{"compound": "Na6 O5 Po1", "space_group": "I4mm, No. 107", "method": "r2SCAN shifted to the HSE06 gap", "real part of the refractive index at 589 nm with the electric field perpendicular to c": 1.99, "refractive index along the c axis at 589 nm": 2.02}
{"compound": "C8H9CuN5O3S", "space_group": "P-1, No. 2", "method": "r2SCAN+rVV10 shifted to the HSE06 gap", "n (λ = 589 nm, E at 30° to a)": 1.72, "refractive index at 589 nm in a direction 50° from the b axis": 2.06, "refractive index n for 589 nm light polarised at 42° to the c axis": 2.52}
{"compound": "lithium metaborate dihydrate", "space_group": "Pbca, No. 61", "method": "r2SCAN shifted to the HSE06 gap", "real part of the refractive index for E ∥ a at 589 nm": 1.53, "refractive index along the b axis at 589 nm": 1.50, "refractive index along the c axis at 589 nm": 1.50}
{"compound": "C10H16ClN", "space_group": "P21", "method": "r2SCAN+rVV10 shifted to the HSE06 gap", "principal refractive index at 589 nm (axis close to the bc-plane normal)": 1.63, "refractive index along the b axis at 589 nm": 1.63, "refractive index n for 589 nm light polarised at 10° to the c axis": 1.73}
{"compound": "Br6 Ce1 Na2 Rb1", "space_group": "R3, No. 146", "method": "r2SCAN+U shifted to the HSE06 gap", "real part of the refractive index at 589 nm with the electric field perpendicular to c": 1.63, "refractive index along the c axis at 589 nm": 1.62}
{"compound": "TlSc2I6", "space_group": "C2/m", "method": "r2SCAN+rVV10 shifted to the HSE06 gap", "refractive index along the b axis at 589 nm": 1.51, "n (λ = 589 nm, E at 33° to a)": 2.13, "refractive index n for 589 nm light polarised at 34° to the c axis": 2.26}
{"compound": "K2 O4 Sn1 Zn1", "space_group": "I-4, No. 82", "method": "r2SCAN shifted to the HSE06 gap", "real part of the refractive index at 589 nm with the electric field perpendicular to c": 1.81, "refractive index along the c axis at 589 nm": 1.78}
{"compound": "OsBrCl4", "space_group": "P-1", "method": "r2SCAN+rVV10 shifted to the HSE06 gap", "refractive index at 589 nm in a direction 59° from the b axis": 2.66, "n (λ = 589 nm, E at 11° to a)": 3.06, "refractive index n for 589 nm light polarised at 26° to the c axis": 3.42}
{"compound": "Bi4 O11 Ta2", "space_group": "P-1, No. 2", "method": "r2SCAN shifted to the HSE06 gap", "refractive index n for 589 nm light polarised at 40° to the c axis": 2.38, "refractive index at 589 nm in a direction 7° from the b axis": 2.40, "n (λ = 589 nm, E at 41° to a)": 2.42}
{"compound": "Ag1 Hf3 K3 S8", "space_group": "R-3m, No. 166", "method": "r2SCAN shifted to the HSE06 gap", "real part of the refractive index at 589 nm with the electric field perpendicular to c": 2.90, "refractive index along the c axis at 589 nm": 2.37}
{"compound": "B12 H12 Y1", "space_group": "C2/c, No. 15", "method": "r2SCAN shifted to the HSE06 gap", "refractive index n for 589 nm light polarised at 14° to the c axis": 2.03, "n (λ = 589 nm, E at 13° to a)": 2.03, "refractive index along the b axis at 589 nm": 2.10}
{"compound": "Co1 Rb3 Rh2 Se6", "space_group": "C2/m, No. 12", "method": "r2SCAN shifted to the HSE06 gap", "refractive index along c* at a wavelength of 589 nm": 3.05, "refractive index along the b axis at 589 nm": 4.81, "real part of the refractive index for E ∥ a at 589 nm": 4.81}
{"compound": "Ge1 Nd4 O8", "space_group": "Pnma, No. 62", "method": "r2SCAN shifted to the HSE06 gap", "real part of the refractive index for E ∥ a at 589 nm": 1.98, "refractive index along the b axis at 589 nm": 1.96, "refractive index along the c axis at 589 nm": 2.01}
{"compound": "C4H6N10", "space_group": "P2_1/c, No. 14", "method": "r2SCAN+rVV10 shifted to the HSE06 gap", "n (λ = 589 nm, E at 32° to a)": 1.59, "refractive index along the b axis at 589 nm": 2.98, "refractive index n for 589 nm light polarised at 47° to the c axis": 3.05}
{"compound": "Ag1 Rb2 S4 Ta1", "space_group": "Fddd, No. 70", "method": "r2SCAN+rVV10 shifted to the HSE06 gap", "real part of the refractive index for E ∥ a at 589 nm": 2.28, "refractive index along the b axis at 589 nm": 2.18, "refractive index along the c axis at 589 nm": 2.15}
{"compound": "As1 Se4 Tl3", "space_group": "Pnma, No. 62", "method": "r2SCAN+rVV10 shifted to the HSE06 gap", "real part of the refractive index for E ∥ a at 589 nm": 3.57, "refractive index along the b axis at 589 nm": 3.45, "refractive index along the c axis at 589 nm": 3.55}